Calculated properties

According to PBE, Ta3Ir [Pm-3n] has a net magnetization of 0.00 μ_B/atom.
According to r2SCAN with independent particles and HSE06's gap, Lu<sub>2</sub>TiO<sub>5</sub> [C2/m] (gap: HSE06, wavelength: 589, thickness: 500) has a polarization anisotropy of the absorption onset of 0.42 eV, a linear absorption coefficient at a wavelength of 589 nm of 0.00 per μm, an independent-particle electronic dielectric constant of 4.27 and an Abbe number of 33.6.
At the r²SCAN level, CuUNS [P4/nmm] shows a heat of formation of -1.24 eV atom⁻¹.
According to r2SCAN+U, BaMnO<sub>2</sub> [Cmce] has a density ρ of 5.59 g/cm³.
According to rev-vdW-DF2, PaMoBe<sub>4</sub> [P-6m2] has a heat of formation of 0.11 eV atom⁻¹.
At the PBE level, LaC<sub>4</sub> [Pbam] shows a mean atomic volume of 11.1 Å³/atom.
At the r²SCAN level, Ti<sub>2</sub>VAl [Fm-3m] shows a bulk modulus B<sub>0</sub> of 120 GPa.
According to r2SCAN+U, CsNi<sub>4</sub>F<sub>12</sub> [R3] has a net magnetization of 0.29 μ_B/atom.
According to r²SCAN, BaPt<sub>5</sub>Ge<sub>3</sub> [Cmcm] has a density ρ of 13.01 g/cm³, a decomposition energy (negative if stable) of -49 meV/atom, an E<sub>coh</sub> of 5.36 eV atom⁻¹ and a density of states at the Fermi level of 0.38 per eV per atom.
According to PBE, CsAgBr2 [Cmcm] has a calculated bandgap of 2.02 eV.
According to r²SCAN, Ti<sub>4</sub>Co<sub>4</sub>Si<sub>7</sub> [I4/mmm] has a density ρ of 5.50 g/cm³, a decomposition energy (negative if stable) of -42 meV/atom, an E<sub>coh</sub> of 5.39 eV atom⁻¹ and a density of states at the Fermi level of 0.42 per eV per atom.
According to r2SCAN+U+rVV10, Co<sub>10</sub>Ge<sub>3</sub>O<sub>16</sub> [R-3m] has a calculated bandgap of 2.40 eV.
At the PBE level, VCrGeC [P6<sub>3</sub>mc] shows a mean atomic volume of 11.6 Å³/atom.
According to r²SCAN, Rb<sub>2</sub>CoMnSe<sub>4</sub> [C2] has a highest magnetic moment on any atom of 3.50 μB, a magnetization of 0.00 T and a ferromagnetic stabilization energy relative to the lowest competing magnetic order of -243 meV per magnetic atom.
According to r²SCAN, Li<sub>7</sub>N<sub>2</sub>Cl [R3m] has a density ρ of 1.64 g/cm³, a decomposition energy (negative if stable) of 53 meV/atom and an E<sub>coh</sub> of 2.92 eV atom⁻¹.
At the r2SCAN+rVV10 level, Rb<sub>2</sub>MgTe<sub>4</sub> [I-42d] shows a density ρ of 3.96 g/cm³, a decomposition energy (negative if stable) of 69 meV/atom and an E<sub>coh</sub> of 2.79 eV atom⁻¹.